{"compound": "Pd4Cu5Al", "space_group": "P-1", "method": "r²SCAN", "states at the Fermi level per eV per atom of its element (Pd 4d)": 0.17, "states at the Fermi level per eV per atom of its element (Cu 3d)": 0.11, "states at the Fermi level per eV per atom of its element (Al 3p)": 0.34}
{"compound": "ScNbMn4", "space_group": "R3m", "method": "r²SCAN", "states at the Fermi level per eV per atom of its element (Sc 3d)": 0.57, "states at the Fermi level per eV per atom of its element (Nb 4d)": 0.99, "states at the Fermi level per eV per atom of its element (Mn 3d)": 0.52}
{"compound": "Rb3TlMn2Br9", "space_group": "P-3m1", "method": "r2SCAN+U+rVV10", "states at the Fermi level per eV per atom of its element (Tl 6s)": 0.82, "states at the Fermi level per eV per atom of its element (Tl 6p)": 0.002, "states at the Fermi level per eV per atom of its element (Mn 3d)": 0.094, "states at the Fermi level per eV per atom of its element (Br 4p)": 0.12}
{"compound": "Ti5Rh6Cu", "space_group": "Immm", "method": "r²SCAN", "states at the Fermi level per eV per atom of its element (Ti 3d)": 1.01, "states at the Fermi level per eV per atom of its element (Rh 4d)": 0.40, "states at the Fermi level per eV per atom of its element (Cu 3d)": 0.14}
{"compound": "Au5Ga", "space_group": "Cmmm", "method": "r²SCAN", "states at the Fermi level per eV per atom of its element (Au 5d)": 0.094, "states at the Fermi level per eV per atom of its element (Ga 4s)": 0.13, "states at the Fermi level per eV per atom of its element (Ga 4p)": 0.42}
{"compound": "BaFeIrP2", "space_group": "I-4m2", "method": "r²SCAN", "states at the Fermi level per eV per atom of its element (Ba 5d)": 0.54, "states at the Fermi level per eV per atom of its element (Fe 3d)": 1.25, "states at the Fermi level per eV per atom of its element (Ir 5d)": 0.68, "states at the Fermi level per eV per atom of its element (P 3p)": 0.32}
{"compound": "Ti2TaSn", "space_group": "Cmcm", "method": "r²SCAN", "states at the Fermi level per eV per atom of its element (Ti 3d)": 1.11, "states at the Fermi level per eV per atom of its element (Ta 5d)": 0.84, "states at the Fermi level per eV per atom of its element (Sn 5s)": 0.008, "states at the Fermi level per eV per atom of its element (Sn 5p)": 0.15}
{"compound": "Ni5PdSbTe2", "space_group": "I4mm", "method": "r²SCAN", "states at the Fermi level per eV per atom of its element (Ni 3d)": 0.55, "states at the Fermi level per eV per atom of its element (Pd 4d)": 0.24, "states at the Fermi level per eV per atom of its element (Sb 5s)": 0.036, "states at the Fermi level per eV per atom of its element (Sb 5p)": 0.30, "states at the Fermi level per eV per atom of its element (Te 5s)": 0.025, "states at the Fermi level per eV per atom of its element (Te 5p)": 0.40}
{"compound": "HfFe6Ge6", "space_group": "P6/mmm", "method": "r²SCAN", "states at the Fermi level per eV per atom of its element (Hf 5d)": 0.59, "states at the Fermi level per eV per atom of its element (Fe 3d)": 0.26, "states at the Fermi level per eV per atom of its element (Ge 4s)": 0.014, "states at the Fermi level per eV per atom of its element (Ge 4p)": 0.095}
{"compound": "MgZrTi", "space_group": "P4/nmm", "method": "r²SCAN", "states at the Fermi level per eV per atom of its element (Zr 4d)": 1.14, "states at the Fermi level per eV per atom of its element (Ti 3d)": 1.19}
{"compound": "Fe2PtGa", "space_group": "P4/mmm", "method": "r²SCAN", "states at the Fermi level per eV per atom of its element (Fe 3d)": 0.68, "states at the Fermi level per eV per atom of its element (Pt 5d)": 0.31, "states at the Fermi level per eV per atom of its element (Ga 4s)": 0.031, "states at the Fermi level per eV per atom of its element (Ga 4p)": 0.29}
{"compound": "Ca3MgPt8", "space_group": "R3m", "method": "r²SCAN", "states at the Fermi level per eV per atom of its element (Ca 3d)": 0.28, "states at the Fermi level per eV per atom of its element (Pt 5d)": 0.55}
{"compound": "Sc2MgPd2Zn2", "space_group": "C2/m", "method": "r²SCAN", "states at the Fermi level per eV per atom of its element (Sc 3d)": 1.01, "states at the Fermi level per eV per atom of its element (Pd 4d)": 0.11, "states at the Fermi level per eV per atom of its element (Zn 3d)": 0.010}
{"compound": "V3Rh3Pt2", "space_group": "Pmmm", "method": "r²SCAN", "states at the Fermi level per eV per atom of its element (V 3d)": 1.21, "states at the Fermi level per eV per atom of its element (Rh 4d)": 0.50, "states at the Fermi level per eV per atom of its element (Pt 5d)": 0.28}
{"compound": "CrIrAl2", "space_group": "Fm-3m", "method": "r²SCAN", "states at the Fermi level per eV per atom of its element (Cr 3d)": 0.63, "states at the Fermi level per eV per atom of its element (Ir 5d)": 0.34, "states at the Fermi level per eV per atom of its element (Al 3p)": 0.10}
{"compound": "Ba2TeBr2F", "space_group": "Ibam", "method": "r2SCAN+rVV10", "states at the Fermi level per eV per atom of its element (Ba 5d)": 0.048, "states at the Fermi level per eV per atom of its element (Te 5s)": 0.014, "states at the Fermi level per eV per atom of its element (Te 5p)": 0.89, "states at the Fermi level per eV per atom of its element (Br 4p)": 0.004, "states at the Fermi level per eV per atom of its element (F 2p)": 0.003}